DFT results

Formula & Space group & System & Theory & Remark & Result \\
\hline
low-density non-crystalline InGaZnO$_{4}$ (mass density 5.53 g/cm³) & - & In atom (bonded to 6 O; 2.84 Å from the defect) at interstitial H (charge -1; as a hydroxyl; nearest metals Zn at 2.4 Å, Zn at 2.6 Å, In at 2.8 Å, Zn at 3.2 Å and In at 3.3 Å) & r²SCAN & not checked against measurements; a learned potential made the glass; metals trap two of the electrons, and in HSE06 such forms are almost never as stable as charge +1; without the cell's charged background, about 0.2 eV higher per unit of positive charge; with the core hole its sign may differ & initial-state In 1s core-level binding energy shift relative to the In average in the defect-free film 0.12 eV; initial-state ΔBE(In 1s) vs. the same atom without the defect 0.21 eV \\
AlP & F-43m & inclusion of four hexagonally stacked layers on (111), both faces together & PBEsol on r2SCAN geometries & not checked against measurements & fault energy per unit area 27.3 mJ/m² \\
ScAl$_{3}$ & Pm$\bar{3}$m & 1/2[1$\bar{1}$0](111) slip, between atomic planes 2.38 Å apart, under 2% compressive biaxial strain in the plane & RPBE on r2SCAN geometries & not checked against measurements & unstable stacking fault energy γ$_{usf}$ with relaxation only normal to the slip plane 855 mJ/m²; γ-surface energy at the full slip vector, atoms relaxed only perpendicular to the slip plane 482 mJ/m² \\
gas-phase ion-pair formation e⁻ + AlH2(SiMe3) → AlH(SiMe3)⁺ + H⁻ + e⁻ & - & - & CCSD(T)//ωB97X-D3(BJ) & not checked against measurements & thermodynamic energy threshold E$_{thr}$ at 0 K 8.83 eV \\
gas-phase dissociation SnMe3(OAc)⁻ (rearranged) → SnMe2(OAc) + CH3⁻ & - & - & ωB97M-V//ωB97X-D3(BJ) & not checked against measurements; the ion is at best metastable & energy change on dissociation at 0 K 2.86 eV \\
amorphous In-Ga-Zn-O (In:Ga:Zn = 1:1:4) & - & Zn atom (bonded to 4 O; to 5 O without the defect; 2.49 Å from the defect) at an O vacancy holding one H (charge +1; as H on metal; the missing O was bonded to 1 Ga and 3 Zn; nearest metals Ga at 1.7 Å, Zn at 1.9 Å, Zn at 2.5 Å, Zn at 2.6 Å and Zn at 3.2 Å) & LAK on r2SCAN geometries & such values missed their lab check; a learned potential made the glass; includes a lasting rearrangement of the glass & ⁶⁷Zn C_Q 24.8 MHz \\
diamond cubic Si & Fd-3m & interstitial Au, charge +1, no free-carrier scattering & HSE06 (partly with r2SCAN force constants) + T-matrix and Boltzmann transport & the same calculation in r2SCAN missed its lab check on dopants that give free carriers; from a small supercell, whose images affect the defect strongly; rough, as an atom is too loosely held to be harmonic & number density of defects degrading the 300 K lattice thermal conductivity by 10% 1.3e+18 cm⁻³; number density of defects degrading the 300 K lattice thermal conductivity by 50% 3e+19 cm⁻³ \\
WSi$_{2}$ & I4/mmm & substrate-free layer, 1.36 nm thick, parallel to the (110) plane, 6 atomic layers, 300 K, current along [1-1-1] & r²SCAN & not checked against measurements & ballistic conductance per width G/W at -0.2 eV relative to the Fermi level 7.91 G₀/nm; ballistic conductance per width G/W at -0.1 eV relative to the Fermi level 7.80 G₀/nm; ballistic conductance per width G/W at +0.1 eV relative to the Fermi level 5.77 G₀/nm; ballistic conductance per width G/W at +0.2 eV relative to the Fermi level 5.28 G₀/nm \\
phosphorus-doped oxide (PSG) with 1 P per 8 Si (Si$_{32}$P$_{4}$O$_{74}$ cell) & - & one He atom, at one cell's bottleneck, in a ring of 5 Si, 1 P and 6 O atoms, centred 2.12 Å from the nearest atom of the undisturbed glass, closest contact He to O 2.33 Å & rev-vdW-DF2 on r2SCAN+rVV10 geometries & not checked against measurements; the glass is a bond-switching model & overall permeation barrier along the optimal minimum-energy path (MEP) through the glass, referenced to the isolated gas species 0.33 eV; percolation barrier for diffusion through the glass, measured from the deepest site 0.38 eV \\
Al$_{2}$Cu & I4/mcm & Zn substituting for Al & PBEsol & not checked against measurements & formation energy above that of the most favorable Zn site, at the Cu-rich extreme where the formation energy of a native defect falls to zero 0.00 eV; formation energy above that of the most favorable Zn site, at the Al-rich extreme where the formation energy of a native defect falls to zero 0.60 eV; defect formation energy relative to the lowest-energy Zn site, with chemical potentials halfway between their extremes 0.00 eV \\
ligand-exchange equilibrium [NbO(OH)4(H2O)]⁻ + C2H4O2 ⇌ [NbO(C2H3O2)(OH)3(H2O)]⁻ + H2O in water & - & ligand, in any protonation state: acetate & DLPNO-CCSD(T)/CBS//B3LYP-D4 plus ωB97M-V/SMD solvation with no outer waters & not checked against measurements, and ωB97M-V/SMD's mean absolute error on binding constants is 8.1 log units & log10 equilibrium constant (25 °C) 5.4 \\
pristine W(110) & - & reaction HfCl4 → HfCl3* + Cl* at a full inhibitor layer of diethyl disulfide (bound by Et2S2 → 2 C2H5S*; 2.7 per nm²), less one molecule per cell,, 1.48 nm² cell & optB88-vdW//r2SCAN+rVV10 & not checked against measurements; the inhibitors move aside, over an unknown barrier; the top may be a constrained point on the way into the layer & transition-state energy relative to the separated reactants -0.71 eV; TS energy on the inhibited surface relative to that on the uninhibited surface, each at its best site 1.73 eV \\
alpha-Al$_{2}$O$_{3}$ & R$\bar{3}$c & Al vacancy complexed with C substituting for Al, charge +2, spin 2, about C1 symmetry, nucleus: C with 3 O at 1.28 to 1.29 Å, part of the defect, 6.49 Å from the atom with the most spin & HSE06 & the ground state is unsure & isotropic ¹³C hyperfine coupling constant 0.01 MHz; b(¹³C) (where A∥ = a + 2b) 0.23 MHz; integrated spin magnetization in the atom's Voronoi volume 0.000 electrons \\
wurtzite GaN & P63mc & P on N's site next to interstitial F, in its lowest form at each charge & DD-r2SCAN & not checked against measurements & relaxation volume of the defect with charge +1, electron chemical potential at the VBM 21.5 Å^3; ΔV$_{rel}$ (q = +1, E$_{F}$ = E$_{C}$) 27.5 Å^3; slope of defect formation energy vs. (001) biaxial tensile strain, charge state +1, Fermi level at VBM -396 meV/%; rate of change of the formation energy with uniaxial-stress tensile strain along [100], q = +1, Fermi energy at the valence band edge, lowest value over orientations -167 meV/%; max. dE_f/dε over orientations (uniaxial stress ∥ [100], tensile ε > 0, q = +1, E$_{F}$ = E$_{VBM}$) -116 meV/% \\
bare Ru(0001) surface & - & Cl atom (bonded to 3 Ru of the surface) of the adsorbed product of the step BCl3 → BCl2* + Cl*, coverage 0.99 per nm² & PBEsol ΔSCF on r2SCAN+rVV10 geometries & not checked against measurements; the product may have lower forms & Cl 2p3/2 BE shift (after adding the work function of the surface without adsorbates, reference: Cl attached to B in BCl$_{3}$ vapor) -2.58 eV \\
the bcc Mo(110) / 14.2 O atoms per nm² / bcc W(110) junction & - & listed from the bottom up, strained by up to 0.3%, close-packed rows parallel & PBEsol & the same calculation in r2SCAN missed its lab check; an idealized interface & smallest work of separation among the possible fracture planes 1.78 J/m^2 \\
bare RuAl (110) substrate & - & C atom (bonded to 3 H and N; one of 4 alike) of intact adsorbed SiH2(NMe2)2, coverage 1.00 per nm² & RPBE ΔSCF on r2SCAN+rVV10 geometries & not checked against measurements; at best metastable, as a reacted form is lower & core-level C 1s binding-energy shift (relative to C bonded to 3 H and N in gaseous SiH2(NMe2)2, after adding the adsorbate-free surface's work function) -1.48 eV \\
HfO2/SiO2 on Si(001) (model 2) & - & O atom (bonded to 2 Si at 1.64 to 1.65 Å with an angle of 152°; 1.6 Å from the defect's centre; 0.1 Å into the Si from the Si/SiO2 interface at the channel's lower face) at a Si dangling bond (backed by two Si and one O) (charge 0; spin moment 1 μB; 0.6 Å into the Si from the Si/SiO2 interface at the channel's lower face) in a stack & r2SCAN ΔSCF on HSE06 geometries & atoms' shifts narrowly missed their lab check; one small model of the interface; the mean of any spin-split line & ΔE$_{B}$(O 1s) relative to the same atom in the defect-free system -0.08 eV \\
P21/c HfO$_{2}$ with 6.25% of the cations replaced by Si & - & clamped to the polar phase's (001) plane at -2% biaxial strain, in its own lowest orientation, one quasi-random Hf30Si2O64 cell & r²SCAN & not checked against measurements & shortest pseudocubic lattice parameter 4.897 angstrom; pseudocubic lattice parameter b$_{pc}$, with a$_{pc}$ ≤ b$_{pc}$ ≤ c$_{pc}$ 5.192 angstrom; largest pseudocubic lattice parameter 5.347 angstrom \\
TaP & I4$_{1}$md & freestanding 0.77-nm-diameter nanowire oriented along the [110] direction, 14 atoms per repeat, as Ta7P7 & PBEsol on rescaled r2SCAN geometries & partly reconstructed from the ideal cut & density of states at the Fermi level 0.589 states/(eV atom) \\
C replacing O in the Mo(110) / a-SiO$_{2}$ / Mo(110) stack with 1.8 O atoms per nm² in excess & - & 1.4 Å from the electrode's outer plane at interface 1, at a site bonded to 2 Mo + 1 Si, 8.9×10¹³ per cm² & r²SCAN & one site in one model; includes a wider rearrangement of the stack; not checked against measurements & defect formation energy at the Fermi energy of the electrode relative to graphite and O$_{2}$ molecules 3.70 eV \\
MoBr$_{2}$* decomposition to MoBr* + Br* over Mo/N-terminated β-Mo$_{2}$N(001) & - & - & rev-vdW-DF2 & this method puts whole depositions too far uphill & energy change of the surface reaction, each species adsorbed on its own 0.09 eV \\
monoclinic HfO$_{2}$ & P2$_{1}$/c & Ta substituting for Hf & DD-RSH-CAM & spin-orbit coupling matters here, and is left out; less sure for a partly filled d or f shell; this method missed its lab check & (0/1+) level relative to the valence band maximum 5.21 eV; (0/1+) level's depth below the conduction band minimum 1.57 eV; (1−/0) level relative to the valence band maximum 5.85 eV; (1−/0) level's depth below the conduction band minimum 0.93 eV \\
amorphous SiO2 with 4.1 OH per nm² & - & bis(ethylcyclopentadienyl)ruthenium adsorbed on a full inhibitor layer of (diethylamino)trimethylsilane (bound by SiMe3(NEt2) + H* → SiC3H9* + C4H11N; 2.8 per nm²), 1.45 nm² cell, gas at 10 Pa & transition-state theory on r2SCAN+rVV10 & not checked against measurements; one patch of a glass that a learned potential made; the slab has a lower form; with estimated vibrations & log10(equilibrium coverage) of the molecularly adsorbed species at 250 °C, as a fraction of sites and with reactions neglected -9.3 \\
2×2 Al-adatom reconstruction of clean AlN(0001) & - & reaction H2(g) → H* + H* (dissociative adsorption; H goes to the Al rest atom and H to the Al adatom) at an adatom and the nearest rest atom (bare Al and bare Al), 1.00 nm² cell & r2SCAN+rVV10 & - & length of the new H-Al bond in the product (shorter of two) 1.58 Å; length of the new H-Al bond in the product (longer of two) 1.76 Å \\
amorphous InZnO_x (In/Zn = 1/3) & - & O atom (bonded to 2 In and 2 Zn; 2.90 Å from the defect) at an O vacancy (charge +2; the missing O was bonded to 2 In and 2 Zn; nearest metals In at 1.6 Å, Zn at 2.8 Å, In at 2.8 Å, Zn at 3.2 Å and Zn at 3.2 Å) & r²SCAN & such values missed their lab check; a learned potential made the glass; includes a lasting rearrangement of the glass & ¹⁷O quadrupole coupling constant (C_Q) 3.28 MHz; EFG asymmetry parameter η 0.09 \\
half-Heusler BiAuCa & - & r2SCAN structure & r²SCAN & without dispersion, so weakly bound layers or chains may lie too far apart & average carrier speed at the Fermi level 5.76 ×10⁵ m/s \\
tungsten at the coincidence-lattice interface between Ru(0001) and the Ta-terminated (0001) face of WC-type TaN & - & one solute atom per 1.01 nm², matched at 16:13 surface cells, rotated by 13.9°, TaN strained by 2.2% and 2.2% & PBEsol & the same calculation in r2SCAN missed its lab check; an idealized interface, with no sites tried inside the TaN; the conductor would break within itself first & Δ(2γ_int) per solute atom in the Rice-Wang model, solute on the Ru fracture surface (negative = embrittling) -0.29 eV \\
amorphous In-Ga-Zn-O (In:Ga:Zn = 1:2:1) & - & O atom (bonded to 2 Ga and 1 Zn; 3.12 Å from the defect) at an O vacancy (charge +2; the missing O was bonded to 3 Ga; nearest metals Ga at 2.0 Å, Ga at 2.1 Å, Ga at 2.2 Å, Zn at 2.7 Å and Zn at 3.1 Å) & r²SCAN & such values missed their lab check; a learned potential made the glass & ¹⁷O quadrupole coupling constant (C_Q) 5.35 MHz; EFG asymmetry parameter η 0.40 \\
electron-impact fragmentation of SbFCl$_{2}$ gas into the cation SbCl$_{2}$⁺ and the atomic anion F⁻ & - & - & PBE0-D3(BJ)//ωB97X-D3(BJ) & not checked against measurements & thermodynamic energy threshold E$_{thr}$ at 0 K 9.59 eV \\
clean Ge(100)-p(2×2) with buckled dimers & - & F atom (bonded to Ge of the surface; one of 3 alike) of reacted ClF3 (split into Cl (on Ge) and 3 × F (on Ge)), coverage 0.78 per nm² & r2SCAN ΔSCF on r2SCAN+rVV10 geometries & not checked against measurements; other products may be lower & F 1s XPS chemical shift from gas-phase ClF$_{3}$ (reference averaged over its chemically distinct F atoms bonded to Cl) -4.37 eV; initial-state part of the F 1s shift (relative to F bonded to Cl in gaseous ClF3, the mean over its unlike such atoms) -2.38 eV; final-state (screening) part of the F 1s shift (relative to F bonded to Cl in gaseous ClF3, the mean over its unlike such atoms) -1.99 eV \\
glassy Al$_{2}$SiO$_{5}$ & - & one triplet O2 molecule & r2SCAN+rVV10 & not checked against measurements; a learned potential made the glass; the search can miss sites where the gas takes an electron or reacts; in some cells counted from a lower form of the glass & energy barrier for diffusion along the easiest path through the glass (highest point minus lowest-energy site, median of 5 supercells) 2.09 eV; E$_{diff}$ incl. ZPE (top of easiest path through the glass vs. lowest site, median of 5 cells) 2.13 eV \\